First-principles data

transition-state theory on rev-vdW-DF2//r2SCAN+rVV10 (no better than guessing on published processes) run on bare C54-TiSi₂(001) surface relative to amorphous SiO₂ (OH density 4.1 nm⁻²), initial uptake of HfCl4 after the inhibitor acetylacetone (enol) (100 Pa; a full layer wherever it stays), precursor at 10 Pa (remark: this method missed its lab check on sticking probabilities; first steps on ideal surfaces, not a film's selectivity; one patch of a glass that a learned potential made; the limits are for a further step that takes 1 s or no time; the slab has a lower form; this approach missed its lab check on selectivity; uptake on TiSi2(001) may be too high) finished: lower bound on log₁₀(r_TiSi₂(001)/r_SiO₂) at 150 °C = -21.5, lower bound on log₁₀(r_TiSi₂(001)/r_SiO₂) at 250 °C = -20.4, lower bound on log₁₀(r_TiSi₂(001)/r_SiO₂) at 350 °C = -19.3, upper estimate of the log10 relative uptake rate, TiSi₂ (001) versus SiO₂, at 150 °C = -13.0, upper estimate of the log10 relative uptake rate, TiSi₂ (001) versus SiO₂, at 250 °C = -11.0, upper estimate of the log10 relative uptake rate, TiSi₂ (001) versus SiO₂, at 350 °C = -9.3